| crystal | space group | method | result |
|---|---|---|---|
| CH7NO | Pbca | r2SCAN+rVV10 | principal EFG component V$_{zz}$ at the N site -6.53 ×10²¹ V/m²; EFG asymmetry parameter η at the N site 0.01; unsigned quadrupole coupling constant (QCC) of N 3.23 MHz; highest N NQR frequency 2.43 MHz |
| HgCd$_3$As$_2$Br$_2$ | Pmma, orthorhombic | r2SCAN+rVV10 | principal EFG component V$_{zz}$ at the As site 4.84 ×10²¹ V/m²; EFG asymmetry parameter η at the As site 0.15; unsigned quadrupole coupling constant (QCC) of As 36.4 MHz; highest As NQR frequency 18.3 MHz |